At the r2SCAN+rVV10 with HSE06 band edges level, Sn(100) on orthorhombic perovskite-structured CaTiO₃(100) shows an electron injection barrier of 0.18 eV. At the r2SCAN with HSE06 band edges level, the C₄₉-TiSi₂/Si(111) metal-semiconductor junction, with Ge segregated at the interface (remark: this method failed its lab check) shows an electron injection barrier of 0.45 eV and a hole injection barrier of 0.67 eV. According to HSE06+SOC, an In₀.₃₇₅Al₀.₅₆₂₅Ga₀.₀₆₂₅As/In₀.₉₃₇₅Ga₀.₀₆₂₅As₀.₃₇₅P₀.₆₂₅ heterostructure, pseudomorphic on InP(001) has a conduction band discontinuity ΔEc (positive if higher in In₀.₉₃₇₅Ga₀.₀₆₂₅As₀.₃₇₅P₀.₆₂₅) of -0.478 eV, a valence band discontinuity ΔEv (positive if higher in In₀.₃₇₅Al₀.₅₆₂₅Ga₀.₀₆₂₅As) of -0.031 eV, a calculated bandgap of In₀.₃₇₅Al₀.₅₆₂₅Ga₀.₀₆₂₅As of 1.480 eV and a calculated bandgap of In₀.₉₃₇₅Ga₀.₀₆₂₅As₀.₃₇₅P₀.₆₂₅ of 0.971 eV. According to r2SCAN+rVV10, tetragonal SnO₂(110) with an apatite Ca₅P₃O₁₂F(112̄0) overlayer has a work of separation W_sep of 1.52 J/m2, a minimum distance across the interface d_min of 2.03 angstrom and a dipole-induced potential shift at the interface of -2.45 eV. According to r2SCAN+rVV10 with HSE06 band edges, an orthorhombic PtSi(011)/tetragonal SnO₂(101) stack (remark: this method failed a lab check: a barrier's change between two metals on one substrate) has an electron injection barrier of -0.28 eV and a hole injection barrier of 3.13 eV. According to r2SCAN+rVV10 with HSE06 band edges, a t-HfO₂(001)/cubic ZnSe(100) junction has a valence band discontinuity ΔEv (positive if higher in HfO₂) of -3.66 eV and a conduction band discontinuity ΔEc (positive if higher in HfO₂) of 0.30 eV. According to r2SCAN with HSE06 band edges, the Ti₂AlN/diamond(111) metal-semiconductor junction (remark: this method failed its lab check) has an electron injection barrier of 4.19 eV and a hole injection barrier of 1.10 eV. At the r2SCAN with HSE06 band edges level, largely disordered RuSc/a-ZrO₂, with 2 interfacial O atoms per nm² (remark: a learned potential made the glass; doubtful) shows a hole injection barrier of 4.252 eV. At the r2SCAN with HSE06 band edges level, LaOs2 on AlN(0001) (remark: this method failed its lab check) shows an electron injection barrier of 2.92 eV and a hole injection barrier of 2.69 eV. According to r2SCAN+rVV10 with HSE06 band edges, a hexagonal Hf₅Ge₃(0001)/InSe(0001) [P6₃/mmc] stack (remark: this method failed a lab check: a barrier's change between two metals on one substrate) has an electron injection barrier of 0.49 eV and a hole injection barrier of 0.64 eV. According to r2SCAN+rVV10, chalcopyrite-type ZnSnSb₂(110) with a tetragonal CuAl₂(211) overlayer (remark: this method failed a lab check: work of separation) has a work of separation W_sep of 1.26 J/m2. According to r2SCAN+rVV10, orthorhombic Sr₂Nb₂O₇(010) with an orthorhombic Zr₃AlN(010) overlayer (remark: this method failed a lab check: work of separation) has a work of separation W_sep of 2.27 J/m2. At the r2SCAN+rVV10 level, P4/mmm FePd(101) on Fdd2 PdF4(010) shows a minimum distance across the interface d_min of 1.94 angstrom. At the r2SCAN+rVV10 with HSE06 band edges level, a WSeTe/PtSe₂ heterobilayer shows a conduction band discontinuity ΔEc (positive if higher in WSeTe) of 0.780 eV. According to DFT-r2SCAN, NiSi(100)/Si(111) interface with Sb substituted for Si (0.65×10¹⁴ per cm²) (remark: an idealized interface; this method failed its lab check) has a change in n-type Schottky barrier height (doped − undoped) of 0.00 eV. According to r2SCAN+rVV10 with HSE06 band edges, a monoclinic Ir₄Si₅(001)/cubic Ge(111) stack (remark: this method failed a lab check: a barrier's change between two metals on one substrate) has an electron injection barrier of 0.83 eV and a hole injection barrier of -0.16 eV. At the r2SCAN+rVV10 level, Cr(110) on spinel-structured MgGa₂O₄(001) shows an interfacial distance of 1.17 angstrom. At the DFT-r2SCAN level, crystalline Ta₃ZrN₄/a-Al₂O₃ (remark: a learned potential made the glass) shows a workfunction of the detached gate metal of 4.590 eV and a work per unit area to separate the interface without relaxation of 1.019 J/m2. According to r2SCAN+rVV10 with HSE06 band edges, Fm-3m HfO2(110) on P-4m2 Ga2AsP(100) [zincblende (110)] has a valence band discontinuity ΔEv (positive if higher in HfO₂) of -2.80 eV and a conduction band discontinuity ΔEc (positive if higher in HfO₂) of 0.88 eV. According to r2SCAN with HSE06 band edges, the Al/AlGaN₂(101̄0) metal-semiconductor junction (remark: this method failed its lab check) has an electron injection barrier of 0.85 eV and a hole injection barrier of 3.33 eV. At the r2SCAN+rVV10 level, hexagonal AgCoO₂(101̄2) with a tetragonal Y₂BiO₂(001) overlayer shows a minimum distance across the interface d_min of 2.23 angstrom and a dipole-induced potential shift at the interface of -1.10 eV. According to r2SCAN+rVV10 with HSE06 band edges, a trigonal GeO₂(101̄0)/orthorhombic SnWO₄(010) junction has a valence band discontinuity ΔEv (positive if higher in GeO₂) of -2.83 eV and a conduction band discontinuity ΔEc (positive if higher in GeO₂) of 0.82 eV. According to a dielectric-dependent hybrid+SOC, a β-AlGaO₃/β-(In₀.₁₂₅Ga₀.₈₇₅)₂O₃ heterostructure, pseudomorphic on β-Ga₂O₃(2̄01) (remark: this method failed a lab check: barrier for holes) has a valence band discontinuity ΔEv (positive if higher in β-AlGaO₃) of -0.298 eV. According to r2SCAN+rVV10, Fm-3m Cu(100) on I41/a SrWO4(001) (remark: this method failed a lab check: work of separation) has a work of separation W_sep of 0.64 J/m2. According to HSE06+SOC, a CdMgS (6.25% Cd)/GeSn (6.25% Sn) heterostructure, pseudomorphic on Ge₀.₉₃₇₅Sn₀.₀₆₂₅(110) (remark: this method failed a lab check: barrier for electrons) has a conduction band discontinuity ΔEc (positive if higher in Ge₀.₉₃₇₅Sn₀.₀₆₂₅) of -0.537 eV. According to r2SCAN+rVV10 with HSE06 band edges, a monoclinic As₂Se₃(010)/cubic BaF₂(110) junction has a valence band discontinuity ΔEv (positive if higher in As₂Se₃) of 3.27 eV and a conduction band discontinuity ΔEc (positive if higher in As₂Se₃) of -3.60 eV. At the r2SCAN+rVV10 level, Au(111) on C(110) (diamond type) shows an interfacial distance of 1.96 angstrom. In experiments on In0.5Ga0.5Sb (alloy, F-43m), the band gap is 0.34 eV. At the dielectric-dependent hybrid r2SCAN level, ordered In₀.₅Ga₀.₅Sb [P4̄m2, #115] shows an electronic band gap calculated with SOC of 0.08 eV. At the HSE06+SOC level, an InAs/AlAsSb (68.75% Sb) heterostructure, pseudomorphic on InAs(001) shows a conduction band discontinuity ΔEc (positive if higher in AlAs₀.₃₁₂₅Sb₀.₆₈₇₅) of 1.200 eV, a valence band discontinuity ΔEv (positive if higher in InAs) of -0.099 eV, a calculated bandgap of InAs of 0.300 eV and a calculated bandgap of AlAs₀.₃₁₂₅Sb₀.₆₈₇₅ of 1.401 eV. According to r2SCAN+rVV10, cubic CdS(100) with a cubic YSe(100) overlayer (remark: this method failed a lab check: work of separation) has a work of separation W_sep of 1.11 J/m2. According to r2SCAN with HSE06 band edges, the MoNi₃/AlGaN₂(101̄0) metal-semiconductor junction (remark: this method failed its lab check) has an electron injection barrier of 1.98 eV and a hole injection barrier of 2.20 eV. According to r2SCAN+rVV10, face-centered cubic Ag(100) with a tetragonal MgF₂(100) overlayer (remark: this method missed its lab check) has a static relative permittivity of the film normal to the interface of 5.38.